{"formula": "underdense amorphous InGaZnO4 of density 5.24 g/cm³", "case": "O atom (neighbours Ga at 1.89 Å (which has 3 O), Ga at 1.97 Å (4 O), In at 2.12 Å (5 O); 2.36 Å from the defect) at an O vacancy (charge +1; the missing O was bonded to 2 In, 1 Ga and 1 Zn; nearest metals Ga at 1.8 Å, Zn at 2.3 Å, In at 2.4 Å, In at 3.1 Å and Ga at 3.7 Å)", "xc": "LAK on r2SCAN geometries", "remark": "not checked against measurements; a learned potential made the glass; this form is never the stable one in HSE06", "isotropic component of the ¹⁷O hyperfine tensor [MHz]": -103, "¹⁷O HFC tensor principal value of least magnitude [MHz]": -93.0, "principal ¹⁷O HFCC (middle in magnitude) [MHz]": -93.0, "¹⁷O HFC tensor principal value of greatest magnitude [MHz]": -124}